DFT results

Q: What does HSE06 hybrid DFT give for oxygen vacancy in amorphous mixed In–Y oxide, metal ratio In:Y = 5:1 (mean over 5 sites with 4 In around the O site) (remark: a learned potential made the glass; probably too shallow; leaves out levels buried in the valence band; some of its traps are shallow in r2SCAN, and may ionise in a larger cell)?
A: The filled Kohn-Sham defect level relative to the conduction band minimum (charge 0) is -0.90 eV.

Q: What does HSE06 hybrid DFT give for oxygen vacancy in amorphous mixed In–Hf oxide, metal ratio In:Hf = 5:1 (mean over 5 sites with 3 In + 1 Hf around the O site) (remark: a learned potential made the glass; probably too shallow; leaves out levels buried in the valence band; some of its traps are shallow in r2SCAN, and may ionise in a larger cell)?
A: The filled Kohn-Sham defect level relative to the conduction band minimum (charge 0) is -0.99 eV.